Calculated properties

solid Ga2(C6H14NO)2(Me)4 (C6H14NO has SMILES CNCC(C)(C)C[O-]), molecular crystal, space group P21/c, Z = 2 in the primitive cell, hypothetical structure based on the Al analogue | rev-vdW-DF2 | smallest intermolecular Ga–C separation: 4.35 Å